First-principles data

rev-vdW-DF2 run on atomic F adsorbed on Si-terminated tetragonal MoSi2(112) precovered with 14.5 F per nm², A = 1.24 nm² (remark: this method missed its lab check on clean surfaces; the surface itself rearranges; the layer has a lower arrangement that the search missed; may include a further rebuilding of the surface) finished: adsorbate binding energy (negative = attractive) = -4.92 eV, change in adsorption energy relative to the clean surface (positive = weaker binding) = 0.69 eV
r2SCAN+rVV10 run on AlCl3 adsorbed on the bare (0001) facet of Co, adsorbed without dissociation, 1.19/nm² (remark: this method missed its lab check; counts from the monomer, though the vapour can be largely dimers; at best metastable, as a reacted form is lower in r2SCAN+rVV10) finished: electronic adsorption energy ΔE_ads, exothermic negative = -1.90 eV
ωB97M-V//r2SCAN+rVV10 run on MoO2Cl2 on the chlorinated rutile TiO2(110) surface carrying 2.6 terminal and 2.6 bridging Cl atoms per nm², adsorbed without dissociation, 0.87/nm² (remark: not checked against measurements; depends on the slab's thickness) finished: electronic adsorption energy ΔE_ads, exothermic negative = -1.37 eV
rev-vdW-DF2//r2SCAN+rVV10 run on BuSH adsorbed on β-Si3N4(0001) with 6.0 F and 6.0 NH per nm², adsorbed without dissociation, 0.67/nm² (remark: not checked against measurements) finished: electronic adsorption energy ΔE_ads, exothermic negative = -0.48 eV
rev-vdW-DF2//r2SCAN+rVV10 run on TiCp(OMe)3 adsorbed on α-cristobalite SiO2(101) with 4.9 single silanols per nm², adsorbed without dissociation, 0.61/nm² (remark: the same calculation in r2SCAN+rVV10 missed its lab check) finished: electronic adsorption energy ΔE_ads, exothermic negative = -1.11 eV
RPBE//rev-vdW-DF2 run on CH3OH adsorbed on Ru(0001) (remark: the same calculation in rev-vdW-DF2 missed its lab check) finished: adsorbate binding energy (negative = attractive) = -0.12 eV, formation energy relative to CH4(g), H2O(g) and H2(g) = 1.17 eV
rev-vdW-DF2//r2SCAN+rVV10 run on H2O adsorbed on GaN(10-10), with one F on each top Ga and one H on each top N, coverage 1.01 per nm², intact (remark: not checked against measurements) finished: electronic adsorption energy ΔE_ads, exothermic negative = -0.64 eV
RPBE-D3//r2SCAN+rVV10 run on clean p(2×2) Si(100) with tilted (buckled) surface dimers and adsorbed HCl, adsorbed without dissociation, 0.85/nm² (remark: the same calculation in r2SCAN+rVV10 missed its lab check; at best metastable, as a reacted form is lower in r2SCAN+rVV10) finished: electronic adsorption energy ΔE_ads, exothermic negative = -0.32 eV